Crystal; Case; Method; Remark; Result
S vacancy with added Cl near the interface of amorphous HfO₂ on monolayer WS₂; located in the single layer of WS₂, 1.5 Å off interface #1; r2SCAN+rVV10; "one site in one model; not checked against measurements"; "ΔEb (positive if bound) vs. a free Cl atom, EF = Ev of monolayer WS₂ 4.55 eV; ΔEb (positive if bound) vs. a free Cl atom, EF = (E_VBM + E_CBM)/2 of monolayer WS₂ 3.69 eV"
near-interface Si2O≡Si• center with added Cl in HfSiO₄/Si(001); distance from interface 2 0.6 Å, within Si, underside (001) face adjoining HfSiO₄; HISS; "one site in one model; the site was built around H, so may be tight; a lower structure may be missing; not checked against measurements"; "Cl binding energy at fixed charge state q = 0 (free-atom reference, positive = bound) 3.69 eV; chlorine binding energy referenced to the free atom for a Fermi level at the silicon valence band edge (positive when bound) 3.21 eV; binding energy relative to an isolated Cl atom with the Fermi level at Si midgap (positive = bound) 3.69 eV; chlorine binding energy referenced to the free atom for a Fermi level at the silicon conduction band edge (positive when bound) 3.69 eV"
Cl-decorated •Si≡Si_3 center in the near-interface region of an Al₂O₃/Si(001) stack; distance from interface 2 0.6 Å, within Si, underside (001) face adjoining Al₂O₃; HISS; "one site in one model; the site was built around H, so may be tight; a lower structure may be missing; not checked against measurements"; "Cl binding energy at fixed charge state q = 0 (free-atom reference, positive = bound) 4.08 eV; chlorine binding energy referenced to the free atom for a Fermi level at the silicon valence band edge (positive when bound) 3.96 eV; binding energy relative to an isolated Cl atom with the Fermi level at Si midgap (positive = bound) 4.08 eV; chlorine binding energy referenced to the free atom for a Fermi level at the silicon conduction band edge (positive when bound) 3.78 eV"
V_O with added Cl near the a-HfO₂/a-InGaZnO₄ interface; depth in a-HfO₂ = 0.0 Å, relative to interface 1; HISS; "one site in one model; includes a wider rearrangement of the stack; a lower structure may be missing; not checked against measurements"; "binding energy of Cl relative to a free Cl atom (positive if bound), Fermi level at the VBM of amorphous InGaZnO₄ 0.76 eV; binding energy with respect to atomic Cl (positive = exothermic binding) at EF = EV + Eg/2 of amorphous InGaZnO₄ 2.54 eV; detachment energy of chlorine as a free atom when the Fermi level lies at the conduction band edge of amorphous InGaZnO₄ 4.32 eV"
vacancy on an As site with Cl incorporated, near the interface of Al₂O₃ on In₀.₅Ga₀.₅As(001) with As termination; 1.1 Å beneath the top (001) surface of In₀.₅Ga₀.₅As, As-terminated, in contact with Al₂O₃, interface 1; HSE06 hybrid DFT; "one site in one model; not checked against measurements"; "Cl binding energy at fixed charge state q = +2 (free-atom reference, positive = bound) 4.31 eV; Cl binding energy at fixed charge state q = +1 (free-atom reference, positive = bound) 3.28 eV; Eb vs. free Cl atom (EF = EV of In₀.₅Ga₀.₅As, positive when bound) 3.77 eV; binding energy relative to an isolated Cl atom with the Fermi level at midgap of In₀.₅Ga₀.₅As (positive = bound) 3.84 eV; Eb vs. free Cl atom (EF = Ec of In₀.₅Ga₀.₅As, > 0 if bound) 3.58 eV"
Se vacancy with added Cl near the interface of amorphous HfO₂ on monolayer WSe₂; located in the single layer of WSe₂, 1.6 Å off interface #1; r2SCAN+rVV10; "one site in one model; not checked against measurements"; "Cl binding energy at fixed charge state q = 0 (free-atom reference, positive = bound) 3.31 eV; ΔEb (positive if bound) vs. a free Cl atom, EF = Ev of monolayer WSe₂ 4.36 eV; ΔEb (positive if bound) vs. a free Cl atom, EF = (E_VBM + E_CBM)/2 of monolayer WSe₂ 3.65 eV"
Ga dangling bond (backed by two As and one O) with added Cl near the interface of Al2O3 on Ga-terminated GaAs(001); 0.7 Å into the GaAs from interface 1, its upper cation-terminated (001) face against Al₂O₃; HSE06 hybrid DFT; "one site in one model; the site was built around H, so may be tight; a lower structure may be missing; the passivant also bonds to other atoms; not checked against measurements"; "Cl binding energy at fixed charge state q = 0 (free-atom reference, positive = bound) 3.50 eV; Eb vs. free Cl atom (EF = EV of GaAs, positive when bound) 2.35 eV; binding energy relative to an isolated Cl atom with the Fermi level at midgap of GaAs (positive = bound) 2.98 eV; Eb vs. free Cl atom (EF = Ec of GaAs, > 0 if bound) 3.37 eV"